Computed values

r2SCAN meta-GGA predicts that an extra Li atom in amorphous Ti37Al27C36 (relaxed from the largest voids, mean over sites) (remark: a learned potential made the glass) has a magnetic moment of Li (at the easiest hop's saddle) of 0.0 μB and a distance from Li to its nearest atom (at the easiest hop's saddle) of 2.14 Å.
r2SCAN meta-GGA predicts that a Li atom occupying a Si lattice site in hexagonal Ti5Si3 (space group P63/mcm) has a magnetic moment of Li of 0.0 μB, a relaxation volume of 1.9 Å³, a shortest Li-Ti distance of 2.62 Å and a shortest Li-Si distance of 2.92 Å.